Simulation summary

Compound  Symmetry  Method  Result
trigonal BiSc(PO4)2  P-3m1, no. 164  r²SCAN  ⟨V_Bader⟩(Bi) 17.1 Å3; ⟨V_Bader⟩(Sc) 8.4 Å3; ⟨V_Bader⟩(P) 2.7 Å3; ⟨V_Bader⟩(O) 15.3 Å3
monoclinic Zr3Cu2Al4  C2/m, no. 12  r²SCAN  ⟨V_Bader⟩(Zr) 15.8 Å3; ⟨V_Bader⟩(Cu) 21.1 Å3; ⟨V_Bader⟩(Al) 16.2 Å3
hexagonal ZrRhGe  P-62m, no. 189  r²SCAN  ⟨V_Bader⟩(Zr) 13.9 Å3; ⟨V_Bader⟩(Rh) 18.8 Å3; ⟨V_Bader⟩(Ge) 17.2 Å3
triclinic BaCu2SiSe3S  P1, no. 1  r2SCAN+rVV10  ⟨V_Bader⟩(Ba) 27.1 Å3; ⟨V_Bader⟩(Cu) 16.2 Å3; ⟨V_Bader⟩(Si) 7.6 Å3; ⟨V_Bader⟩(Se) 31.3 Å3; ⟨V_Bader⟩(S) 30.3 Å3
Cs6AgBr5  C2/m  r2SCAN+rVV10  ⟨V_Bader⟩(Cs) 41.7 Å3; ⟨V_Bader⟩(Ag) 54.5 Å3; ⟨V_Bader⟩(Br) 49.0 Å3
monoclinic Ac5Os2O12  C2/m, no. 12  r²SCAN  ⟨V_Bader⟩(Ac) 22.4 Å3; ⟨V_Bader⟩(Os) 11.4 Å3; ⟨V_Bader⟩(O) 14.8 Å3
CaNi2Sn3  C2/m  r²SCAN  ⟨V_Bader⟩(Ca) 14.6 Å3; ⟨V_Bader⟩(Ni) 17.2 Å3; ⟨V_Bader⟩(Sn) 24.4 Å3
monoclinic Zr4Nb2Ga3N3  C2/c, no. 15  r²SCAN  ⟨V_Bader⟩(Zr) 13.8 Å3; ⟨V_Bader⟩(Nb) 14.9 Å3; ⟨V_Bader⟩(Ga) 21.5 Å3; ⟨V_Bader⟩(N) 11.5 Å3